Computed values

* ordered Mg0.4Cd0.6Te0.2S0.8 in I-4m2: r2SCAN+rVV10 Cd 4d orbital occupancy per atom 10, barycentre of the filled part of the Cd 4d band referenced to the valence band edge Ev -8.30 eV, Te 5s orbital occupancy per atom 1.9, barycentre of the filled part of the Te 5s band referenced to the valence band edge Ev -10.74 eV, Te 5p orbital occupancy per atom 5.1, barycentre of the filled part of the Te 5p band referenced to the valence band edge Ev -1.92 eV
* Al3Si2Sr3 in Cmcm: r2SCAN meta-GGA Al 3p orbital occupancy per atom 2.6, normalized first moment of the occupied Al 3p projected density of states about EF -2.53 eV, Si 3p orbital occupancy per atom 3.5, normalized first moment of the occupied Si 3p projected density of states about EF -2.76 eV
* Zr6CuO in P-1: r2SCAN meta-GGA Zr 4d orbital occupancy per atom 3.0, normalized first moment of the occupied Zr 4d projected density of states about EF -1.56 eV, Cu 3d orbital occupancy per atom 9.6, normalized first moment of the occupied Cu 3d projected density of states about EF -3.39 eV, O 2p orbital occupancy per atom 4.8, normalized first moment of the occupied O 2p projected density of states about EF -6.96 eV
* AlBr4Cl6HN3P3 in P-1: r2SCAN+rVV10 Al 3p orbital occupancy per atom 1.0, barycentre of the filled part of the Al 3p band referenced to the valence band edge Ev -2.05 eV, P 3p orbital occupancy per atom 1.5, barycentre of the filled part of the P 3p band referenced to the valence band edge Ev -6.84 eV, N 2p orbital occupancy per atom 4.3, barycentre of the filled part of the N 2p band referenced to the valence band edge Ev -4.47 eV
* CsGdO8Se2 in P-3: r2SCAN meta-GGA Cs 5p orbital occupancy per atom 6.0, barycentre of the filled part of the Cs 5p band referenced to the valence band edge Ev -5.17 eV, Gd 5d orbital occupancy per atom 1.1, barycentre of the filled part of the Gd 5d band referenced to the valence band edge Ev -3.04 eV, Gd 4f orbital occupancy per atom 7.1, barycentre of the filled part of the Gd 4f band referenced to the valence band edge Ev -2.02 eV
* FeNbSn in F-43m: r2SCAN meta-GGA Sn 5p orbital occupancy per atom 3.0, normalized first moment of the occupied Sn 5p projected density of states about EF -3.04 eV
* H2Na3O6Os in P21/m: r2SCAN meta-GGA Os 5d orbital occupancy per atom 4.8, barycentre of the filled part of the Os 5d band referenced to the valence band edge Ev -6.27 eV, O 2p orbital occupancy per atom 4.9, barycentre of the filled part of the O 2p band referenced to the valence band edge Ev -3.61 eV, H 1s orbital occupancy per atom 0.3, barycentre of the filled part of the H 1s band referenced to the valence band edge Ev -6.45 eV
* BCs3P2 in C2/c: r2SCAN+rVV10 Cs 5p orbital occupancy per atom 5.9, barycentre of the filled part of the Cs 5p band referenced to the valence band edge Ev -9.03 eV, B 2p orbital occupancy per atom 2.6, P 3p orbital occupancy per atom 4.2, barycentre of the filled part of the P 3p band referenced to the valence band edge Ev -1.35 eV
* B6Co2NiY2 in Cmmm: r2SCAN meta-GGA Y 4d orbital occupancy per atom 2.0, normalized first moment of the occupied Y 4d projected density of states about EF -3.50 eV, Co 3d orbital occupancy per atom 7.8, normalized first moment of the occupied Co 3d projected density of states about EF -1.81 eV, Ni 3d orbital occupancy per atom 8.7, normalized first moment of the occupied Ni 3d projected density of states about EF -2.35 eV
* Ti6Al2N in I4/mmm: r2SCAN meta-GGA Ti 3d orbital occupancy per atom 2.9, normalized first moment of the occupied Ti 3d projected density of states about EF -1.40 eV, Al 3p orbital occupancy per atom 2.6, normalized first moment of the occupied Al 3p projected density of states about EF -2.25 eV, N 2p orbital occupancy per atom 4.2, normalized first moment of the occupied N 2p projected density of states about EF -5.10 eV
* NiRh7 in Fm-3m: r2SCAN meta-GGA Ni 3d orbital occupancy per atom 8.6, normalized first moment of the occupied Ni 3d projected density of states about EF -2.28 eV, Rh 4d orbital occupancy per atom 8.2, normalized first moment of the occupied Rh 4d projected density of states about EF -3.06 eV
* AgCaPaS4 in Imma: r2SCAN+rVV10 Ag 4d orbital occupancy per atom 9.9, barycentre of the filled part of the Ag 4d band referenced to the valence band edge Ev -2.37 eV, Pa 6d orbital occupancy per atom 2.7, Pa 5f orbital occupancy per atom 1.7, barycentre of the filled part of the Pa 5f band referenced to the valence band edge Ev -1.08 eV, S 3p orbital occupancy per atom 4.7
* LaPt2Y2 in P4/mbm: r2SCAN meta-GGA Pt 5d orbital occupancy per atom 9.0, normalized first moment of the occupied Pt 5d projected density of states about EF -3.52 eV
* CrTi3Te8 in R-3m: r2SCAN+rVV10 Te 5p orbital occupancy per atom 4.4, normalized first moment of the occupied Te 5p projected density of states about EF -2.56 eV
* La8OP3S4 in R-3m: r2SCAN+rVV10 O 2p orbital occupancy per atom 4.9, normalized first moment of the occupied O 2p projected density of states about EF -4.40 eV, S 3p orbital occupancy per atom 4.5, normalized first moment of the occupied S 3p projected density of states about EF -4.44 eV
* AlAuCuZr in P-6m2: r2SCAN meta-GGA Zr 4d orbital occupancy per atom 3.2, normalized first moment of the occupied Zr 4d projected density of states about EF -2.63 eV, Cu 3d orbital occupancy per atom 9.7, normalized first moment of the occupied Cu 3d projected density of states about EF -3.60 eV, Au 5d orbital occupancy per atom 9.5, normalized first moment of the occupied Au 5d projected density of states about EF -6.01 eV